Simulation summary

Ac₃N₃Br in R3̄, No. 148
functional: r²SCAN+rVV10
mean Bader charge (Ac): 1.98 e
mean Bader charge (N): -1.70 e
mean Bader charge (Br): -0.84 e

Ba2Ca2Rh in C2/m
functional: r²SCAN+rVV10
log moment slope with log volume: 0.44
hydrostatic bulk modulus: 13.7 GPa

Ca₃Hg in Pnma, No. 62
functional: r2SCAN
bulk modulus: 25 GPa

Ca₂Ag₂F₇ in C2/m, No. 12
functional: r2SCAN
other spins edge below the valence band top: 0.22 eV
other spins edge above the conduction band bottom: 2.68 eV